C10H10Cl2CuN2 (P21/c); r2SCAN+rVV10; electron mass (along c): 11 m_e; electron mass (along b): 40 m_e